With RPBE, we obtain for C11b WSi₂ with P substituted on W sites at the (114)[11̄0] symmetric tilt grain boundary (one solute atom per 0.82 nm²) (remark: not checked against measurements) a lowest segregation energy, referenced to a substitutional site in bulk WSi₂ (negative values favour segregation) of -2.10 eV.